Task: estimate the LAK result for Ga2Sb2SeSTe4 (Imm2, #44) (remark: doubtful: it includes the strain energy of another functional's geometry).
Answer: formation energy 0.04 eV/atom